{"formula": "Ni2Cu7", "sg": "P-31m", "case": "(10-10) surface, 11.2 Å film", "xc": "r2SCAN+rVV10", "electronic DOS in a window of about ±0.2 eV centered on the Fermi energy [states/eV per atom]": 0.636}
{"formula": "Zn2PBr", "sg": "I-42d", "xc": "SevenNet-0 (machine-learned potential)", "atomic volume [Å³ per atom]": 25}
{"formula": "Ga2In3Ba3", "sg": "P6_3/mmc, hexagonal", "xc": "r2SCAN", "electronic DOS in a window of about ±0.4 eV centered on the Fermi energy [states/eV per atom]": 0.478}
{"formula": "RhRuTaGe", "case": "(100) surface slab, approx. thickness 8 Å, Pt instead of the outermost Rh", "xc": "PBEsol", "electronic DOS in a window of about ±0.2 eV centered on the Fermi energy [states/eV per atom]": 0.582}
{"formula": "TlLi2AsS4(100) surface", "sg": "I-42m, tetragonal", "case": "d_slab = 16.5 Å", "xc": "HSE12+SOC", "electron affinity [eV]": 3.9}
{"formula": "TaHfS2Se2", "sg": "P-3m1, trigonal", "case": "substitutional iodine on the selenium site (I(Se)), 1 out of 8", "xc": "r2SCAN+SOC", "electronic DOS in a window of about ±0.4 eV centered on the Fermi energy [states/eV per atom]": 0.299}
{"formula": "Mg2Au4SiGeS6Se2", "sg": "Cm, monoclinic", "xc": "r2SCAN", "atomic volume [Å³ per atom]": 23}
{"formula": "Zn3AuNi4", "sg": "Pmma, orthorhombic", "case": "neutral gold-on-zinc antisite defect (Au(Zn)) (site 2 of 3), 32-site supercell, all Δμ = 0 relative to the elemental phases", "xc": "PBEsol", "formation enthalpy [eV]": 0.7}